Q: What does harmonic transition-state theory on optB88-vdW//rev-vdW-DF2 give for the reaction Al(CH3)3* → Al(CH3)2* + CH3* on Ru(0001) precovered with 9.8 O per nm² (1.02 nm² cell) (remark: the same calculation in rev-vdW-DF2 missed its lab check on clean surfaces' barriers; any barrier to entering the layer is left out; no saddle, as the path falls straight to the products; may be too fast, as any rise to the separated fragments isn't counted)?
A: The log10 of the reactive sticking coefficient at 300 °C, neglecting site blocking by the layer is 0.0.